DFT results

## Ir(111) with one fcc-bound O atom per four top-layer Ir atoms (2×2 periodicity), surface Ir atom (bonded to 9 Ir, and to Br of the adsorbate; 1.2 Å below the adsorbate-free surface's top heavy atom; one of 2 alike) beside intact adsorbed SiBr4, 0.98 nm⁻² coverage
RPBE ΔSCF on r²SCAN+rVV10 geometries results
remark: its lab check passed, but had no case like this; at best metastable, as a reacted form is lower
Ir 4f7/2 core-level binding energy relative to EF (calibrated against one experimental peak): 60.47 eV
XPS chemical shift of Ir 4f7/2 from the substrate component: -0.34 eV